DFT results

When the gas-phase reaction BCl2(NEtMe) → BCl2 + NEtMe is calculated with PBE0-D3(BJ), the reactant B-N distance to the leaving group is 1.387 Å, the total Wiberg-Mayer bond order to the dissociating ligand is 1.32, the relaxed stretching force constant of the bond being broken is 669 N/m, the total Bader charge of the departing ligand in the reactant complex is -0.67 e and the electronic dissociation energy to frozen fragments is 541 kJ mol⁻¹.